First-principles data

With DFT (r2SCAN), we obtain for orthorhombic Fe4LuGe2 (Pnnm, No. 58) a volume of 14.6 Å³ per atom. Calculations on a cubic CsBr(110)/hexagonal MoTe2(0001) junction with r2SCAN+rVV10 yield a work of separation of 0.243 J/m², a shortest distance across of 3.76 Å and an interface dipole of -0.353 eV. Calculations on the KBr(001)–Cd(0001) interface with r2SCAN+rVV10 yield a spacing of 3.58 Å. With r2SCAN+rVV10, we obtain for P3121 GeO2(01-11) on Fd-3m C(110), fit 2 a shortest distance across of 1.41 Å. With r2SCAN+rVV10, we obtain for a cubic MgAu(110)/tetragonal InPS4(100) junction a shortest distance across of 2.39 Å and an interface dipole of -1.49 eV. Calculations on the interface of β-Al0.25In0.25Ga1.5O3 with β-Al0.5In0.25Ga1.25O3 (substrate: β-Al0.5In0.5GaO3(010)) with a dielectric-dependent hybrid+SOC yield an electron barrier from the first layer into the second of 0.233 eV, a computed first layer's gap of 4.86 eV and a computed second layer's gap of 5.03 eV. With r2SCAN+rVV10, we obtain for P42/mnm MgF2(100) on P-4m2 AlGaAs2(001) [zincblende (100)] a work of separation of 0.205 J/m², a shortest distance across of 2.30 Å and an interface dipole of -0.165 eV. With r2SCAN+rVV10, we obtain for a WC-type MoP(10-11)/cubic GaSb(110) junction a shortest distance across of 2.52 Å and an interface dipole of -0.0574 eV.